Simulation summary

Crystal  Symmetry  System  Theory  Result
rhombohedral Bi2GeTe4  No. 166  -  AMSET without the carriers' screening of phonons (r2SCAN's bands fitted to HSE06's, with spin-orbit coupling)  n-type carrier mobility at 600 K computed with AMSET 130 cm² V⁻¹ s⁻¹; maximum n-type power factor at 600 K (AMSET) 10.6 μW/(cm K²); AMSET thermopower at n = 10¹⁹ cm⁻³ and T = 600 K -129 μV K⁻¹; peak n-type ZT at 600 K with an assumed lattice thermal conductivity 0.29; AMSET electron mobility along the second-best axis at 600 K 185 cm² V⁻¹ s⁻¹; electron POP scattering rate at 600 K (undoped crystal) 72.2 per ps
tetragonal GaNaTe2  No. 140  -  AMSET without the carriers' screening of phonons (r2SCAN's bands fitted to HSE06's, with spin-orbit coupling)  n-type carrier mobility at 600 K computed with AMSET 49 cm² V⁻¹ s⁻¹; maximum n-type power factor at 600 K (AMSET) 4.2 μW/(cm K²); AMSET thermopower at n = 10¹⁹ cm⁻³ and T = 600 K -216 μV K⁻¹; peak n-type ZT at 600 K with an assumed lattice thermal conductivity 0.20; AMSET electron mobility along the second-best axis at 600 K 46 cm² V⁻¹ s⁻¹; electron POP scattering rate at 600 K (undoped crystal) 144.0 per ps
monoclinic GaAuTeS  No. 9  temperature: 600, carriers: electrons, doping: 19  AMSET, without screening, in r2SCAN with spin-orbit coupling  n-type carrier mobility at 600 K computed with AMSET 56 cm² V⁻¹ s⁻¹; AMSET thermopower at n = 10¹⁹ cm⁻³ and T = 600 K -337 μV K⁻¹; maximum n-type power factor at 600 K (AMSET) 19.4 μW/(cm K²)
chalcopyrite AlLiTe2  -  -  AMSET without the carriers' screening of phonons (r2SCAN's bands fitted to HSE06's, with spin-orbit coupling)  n-type carrier mobility at 600 K computed with AMSET 43 cm² V⁻¹ s⁻¹; maximum n-type power factor at 600 K (AMSET) 15.0 μW/(cm K²); AMSET thermopower at n = 10¹⁹ cm⁻³ and T = 600 K -319 μV K⁻¹; peak n-type ZT at 600 K with an assumed lattice thermal conductivity 0.47; AMSET electron mobility along the second-best axis at 600 K 46 cm² V⁻¹ s⁻¹; electron POP scattering rate at 600 K (undoped crystal) 92.1 per ps
rhombohedral ordered Cd0.8Zn0.2Se  No. 160  -  AMSET without the carriers' screening of phonons (r2SCAN's bands fitted to HSE06's, with spin-orbit coupling)  n-type carrier mobility at 600 K computed with AMSET 159 cm² V⁻¹ s⁻¹; maximum n-type power factor at 600 K (AMSET) 4.0 μW/(cm K²); AMSET thermopower at n = 10¹⁹ cm⁻³ and T = 600 K -143 μV K⁻¹; peak n-type ZT at 600 K with an assumed lattice thermal conductivity 0.20; AMSET electron mobility along the second-best axis at 600 K 162 cm² V⁻¹ s⁻¹; electron POP scattering rate at 600 K (undoped crystal) 80.5 per ps
tetragonal SnIn2ZnP4  No. 82  temperature: 600, carriers: electrons, doping: 19  AMSET, without screening, in r2SCAN with spin-orbit coupling  n-type carrier mobility at 600 K computed with AMSET 605 cm² V⁻¹ s⁻¹; AMSET thermopower at n = 10¹⁹ cm⁻³ and T = 600 K -161 μV K⁻¹; maximum n-type power factor at 600 K (AMSET) 14.4 μW/(cm K²)
orthorhombic BeCdSe2  No. 33  -  AMSET without the carriers' screening of phonons (r2SCAN's bands fitted to HSE06's, with spin-orbit coupling)  n-type carrier mobility at 600 K computed with AMSET 78 cm² V⁻¹ s⁻¹; maximum n-type power factor at 600 K (AMSET) 3.7 μW/(cm K²); AMSET thermopower at n = 10¹⁹ cm⁻³ and T = 600 K -190 μV K⁻¹; peak n-type ZT at 600 K with an assumed lattice thermal conductivity 0.19; AMSET electron mobility along the second-best axis at 600 K 82 cm² V⁻¹ s⁻¹; electron POP scattering rate at 600 K (undoped crystal) 102.3 per ps
Na2SnS3  Cmc21  -  AMSET without the carriers' screening of phonons (r2SCAN's bands fitted to HSE06's, with spin-orbit coupling)  n-type carrier mobility at 600 K computed with AMSET 10 cm² V⁻¹ s⁻¹; maximum n-type power factor at 600 K (AMSET) 1.5 μW/(cm K²); AMSET thermopower at n = 10¹⁹ cm⁻³ and T = 600 K -273 μV K⁻¹; peak n-type ZT at 600 K with an assumed lattice thermal conductivity 0.08; AMSET electron mobility along the second-best axis at 600 K 10 cm² V⁻¹ s⁻¹; electron POP scattering rate at 600 K (undoped crystal) 308.0 per ps